{"compound": "Nb4Ir3Pt", "space_group": "P2/m, monoclinic", "method": "DFT-r2SCAN", "shortest center-to-vertex distance in the Pt coordination polyhedron [angstrom]": 2.813, "maximum distance from Pt to its first-shell neighbors [angstrom]": 2.853}
{"compound": "Co4PtNi3", "space_group": "C2/m, monoclinic", "method": "DFT-PBEsol", "shortest center-to-vertex distance in the Pt coordination polyhedron [angstrom]": 2.498, "maximum distance from Pt to its first-shell neighbors [angstrom]": 2.567}
{"compound": "Co2Pt5Ni3", "space_group": "C2/m", "method": "DFT-PBEsol", "shortest center-to-vertex distance in the Pt coordination polyhedron [angstrom]": 2.600, "maximum distance from Pt to its first-shell neighbors [angstrom]": 2.677}